Computed values

When the PF adsorbate on the Al/Co-terminated CoAl(110) facet is calculated with rev-vdW-DF2, the d(P_ads–Co_surf), shortest is 2.06 Å, the d(P_ads–Al_surf), shortest is 2.58 Å and the intramolecular F–P bond length of the adsorbed species is 1.61 Å.
We ran r2SCAN+rVV10 on the PH₃ adsorption complex on clean Co(0001) (not dissociated, surface concentration 1.19E14 cm-2) (remark: at best metastable, as a reacted form is lower in r2SCAN+rVV10) and found that its length of the shortest adsorbate-to-surface P-Co bond is 2.17 Å, its length of the shortest adsorbate-to-surface H-Co bond is 1.60 Å and its largest P-H bond length change upon adsorption is 0.219 Å.